Cu2ZrP2 in P-3m1, +4.5% uniaxial strain along [0001], other dimensions held by PET-OMat-S (machine-learned potential) -> energy relative to the unstrained structure 17.61 meV per atom, longitudinal stress in uniaxial tension (+) or compression (−) 7.802 GPa
RhNiCuIn in F-43m by PBEsol -> near-Fermi-level density of states (DOS, window half-width ≈ 0.2 eV) 0.323 states/eV per atom, Fermi-surface average of v_F 5.555 10⁵ m/s, G_VRH 50.91 GPa, E_VRH 139.5 GPa, single-crystal elastic constant C11 205.1 GPa, single-crystal elastic constant C12 164.9 GPa